Simulation summary

PBEsol gives the rubidium lanthanum oxide RbLaO<sub>2</sub> (space group R-3m) (remark: without LO-TO splitting) a highest Γ-point phonon frequency of 412 cm-1.
HSE06+BSE predicts that the potassium zirconium fluoride KZrF<sub>5</sub> (space group Immm) (biaxially strained by -1.5% in the (001) plane) has a binding energy of the lowest Q = 0 exciton of 3.573 eV, an E<sub>opt</sub> (first bright exciton) of 6.839 eV and a refractive index n at 589 nm with electron-hole interaction of 1.454.
HSE06 predicts that CaTi2Ir3 (space group P4/mmm) has a density of states N(E) averaged over approximately E<sub>F</sub> ± 0.4 eV of 0.346 states/eV per atom.
evGW0@PBEsol gives TlInCd<sub>2</sub>F<sub>4</sub>Cl<sub>2</sub> (space group I4mm) (under 4 GPa pressure) a computed smallest direct gap of 4.361 eV.
PBEsol gives NiIn<sub>4</sub> intermetallic (space group Pm-3m) an enthalpy of formation of 0.00 eV atom⁻¹.
r2SCAN gives the mercury zinc sulfide Hg<sub>4</sub>ZnS<sub>5</sub> (space group I-4m2) (uniaxial [100] strain of +0.5%) a strain energy of 0.095 meV per atom and an axial stress under uniaxial loading (tensile positive) of 0.247 GPa.
HSE06 predicts that In<sub>2</sub>Ga<sub>2</sub>N<sub>3</sub>As (space group Pmm2) has a computed band gap of 0.00 eV.
r2SCAN predicts that the vanadium nickel antimonide VNiSb (space group F-43m) (under 2.5 GPa pressure) (remark: doubtful; without LO-TO splitting) has a highest Γ-point phonon frequency of 218 cm-1.
HSE06 predicts that the rubidium cadmium tin telluride Rb<sub>2</sub>Cd<sub>2</sub>SnTe<sub>4</sub> (space group C2/m) has a computed smallest direct gap of 1.762 eV.
PBEsol gives TiNbGe4 (space group F222) a lowest optical-branch frequency at the BZ center (negative for an imaginary mode) of 95.96 cm-1, a λ of 0.350 and an electron MFP at room temperature of 10.42 nm.
PBEsol gives Ta<sub>2</sub>W<sub>3</sub>CN<sub>4</sub> (space group P-6m2) an intrinsic resistivity at 300 K of 118.3 μΩ·cm.
PET-MAD-S 1.6 (machine-learned potential) predicts that Fr2NbOF5 (space group I4mm) (remark: without LO-TO splitting) has a highest Γ-point phonon frequency of 881 cm-1.
PBEsol gives LaZrNO<sub>2</sub> (space group I2<sub>1</sub>2<sub>1</sub>2<sub>1</sub>) an atomic volume of 13.9 A^3/atom.
WC predicts that ZrRuTe (space group F-43m) has an atomic volume of 20.8 A^3/atom.
PBEsol predicts that MgCd<sub>4</sub>TeS<sub>4</sub> (space group Imm2) has an atomic volume of 26.0 A^3/atom.
HSE06 gives BAl<sub>4</sub>As<sub>4</sub>Sb (space group I-4m2) (shear strain of +4.5% between the [100] and [001] directions) a lowest optical-branch frequency at the BZ center (negative for an imaginary mode) of 60.71 cm-1.
r2SCAN predicts that PbCdSTe (space group R3m) has an enthalpy of formation of -0.52 eV atom⁻¹.
PBEsol predicts that the beryllium zinc sulfide BeZn<sub>4</sub>S<sub>5</sub> (space group I-4m2) has an electron band mass of 0.21 m₀.
LC-ωPBE gives rock-salt MgO (uniaxial [111] strain of +0.5%) a computed smallest direct gap of 12.26 eV, a strain energy of 0.243 meV per atom and an axial stress under uniaxial loading (tensile positive) of 1.838 GPa. When unstrained MgO (rock-salt, Fm-3m) is measured, the band gap is 7.8 eV (approximate).
r2SCAN predicts that CsRbLiGaH6 (space group P3m1) has an ε<sub>s</sub> of 8.3.
r2SCAN predicts that Ru<sub>2</sub>PdAl<sub>2</sub> intermetallic (space group Fmm2) has an atomic volume of 13.7 A^3/atom.
HSE06 predicts that Sn<sub>5</sub>SiC<sub>2</sub> (space group R3m) has a computed band gap of 0.00 eV.
rev-vdW-DF2 gives the barium strontium telluride Ba<sub>4</sub>SrTe<sub>5</sub> (space group R-3m) a computed band gap of 1.46 eV.
LDA gives LaCo2BGe (space group I4mm) an enthalpy of formation of -0.55 eV atom⁻¹.